Task: estimate the DFT-PBEsol result for ScRhGaAl4 in No. 123.
Answer: electronic DOS in a window of about ±0.2 eV centered on the Fermi energy 0.282 states/eV per atom, Voigt–Reuss–Hill shear modulus 67.29 GPa, E_Hill 166.9 GPa, C11 217.6 GPa, C12 37.74 GPa and C13 63.02 GPa

Task: estimate the DFT (LDA) result for CSe in No. 62 (at 0.5 gigapascals).
Answer: computed VBM–CBM gap 2.4 eV

Task: estimate the rVV10 result for krypton (Kr) in No. 194.
Answer: cell volume per atom 42 Å³ per atom

Task: estimate the DFT (LDA) result for NiAgCuAl5 in No. 156.
Answer: electronic DOS in a window of about ±0.2 eV centered on the Fermi energy 0.294 states/eV per atom

Q: What does RPA@r2SCAN give for NbW2CrN2 in No. 99?
A: The ΔE_f is -0.5 eV atom⁻¹.

Task: estimate the PET-OMat-S (machine-learned potential) result for Mn5Co6Ge in No. 71 (uniaxially strained by -1% along [001]).
Answer: strain energy 0.975 meV atom⁻¹ and axial stress under uniaxial loading (tensile positive) -2.640 GPa

Task: estimate the DFT-r2SCAN result for Ca2BiSbO6 in No. 148.
Answer: cell volume per atom 14 Å³ per atom

Q: What does PET-OMat-S (machine-learned potential) give for ReNi5Al in P4/mmm (on the lattice of MnNi5Al)?
A: The B_0 is 197 GPa.